First-principles data

We ran r2SCAN+D3(BJ) on orthorhombic AgLiGeO3 in P212121, No. 19 and found that its harmonic average of the effective mass of holes over crystal directions is 2.969 m₀.

We ran optB86b-vdW on monoclinic Sc2SiGeO7 in Cm, No. 8 (remark: doubtful) and found that its harmonic average of the effective mass of holes over crystal directions is 2.878 m₀.

We ran r2SCAN on tetragonal SrNa2SiO4 in I-42m, No. 121 and found that its harmonic average of the effective mass of holes over crystal directions is 3.687 m₀ and its highest Γ-point phonon frequency of the simulation cell is 867.3 1/cm.

We ran rMS-RPBEl on LiZrRhPb in F-43m (remark: doubtful) and found that its harmonic average of the effective mass of holes over crystal directions is 0.886 m₀.

When tetragonal ZnSiN2 in I-42d, No. 122 is calculated with LDA, the harmonic average of the effective mass of holes over crystal directions is 1.173 m₀, the Hill shear modulus is 124.2 GPa, the Young's modulus (Voigt–Reuss–Hill average) is 315.2 GPa, the C11 is 333.4 GPa and the C12 is 167.0 GPa.

We ran r2SCAN+D3(BJ) on monoclinic ordered Cs0.5Rb0.5Ga0.5In0.5O2 in P2/m, No. 10 (remark: doubtful) and found that its harmonic average of the effective mass of holes over crystal directions is 1.443 m₀.

When tetragonal AlKSiO4 in I-4, No. 82 is calculated with vdW-DF-cx, the harmonic average of the effective mass of holes over crystal directions is 2.696 m₀.

We ran MS1 on trigonal Pb2MgSSe2 in P-3m1, No. 164 and found that its harmonic average of the effective mass of holes over crystal directions is 0.199 m₀.

When orthorhombic ordered In0.5Al0.5As0.75Sb0.25 in Amm2, No. 38 is calculated with mBEEF (remark: doubtful: the gap is so narrow that the bands may be inverted), the harmonic average of the effective mass of holes over crystal directions is 0.138 m₀.

When triclinic InLi2RbBr4Cl2 in P-1, No. 2 is calculated with HLE16 (remark: doubtful), the harmonic average of the effective mass of holes over crystal directions is 4.908 m₀.

When orthorhombic AgCuFr2O4 in Amm2, No. 38 is calculated with PBEsol (remark: doubtful), the harmonic average of the effective mass of holes over crystal directions is 2.818 m₀.

When tetragonal ordered MgGe0.5Si0.5N2 in I-4, No. 82 is calculated with PBEsol+U (remark: doubtful), the harmonic average of the effective mass of holes over crystal directions is 1.393 m₀.